Within r2SCAN, LaNi4Cu (space group P-6m2) is found to have a largest atomic moment of 0.34 μB, a magnetisation of 0.14 T, a size of the spin polarisation at Fermi level of 55 % and a lead of parallel spins over the best other order of 13 meV per magnetic atom.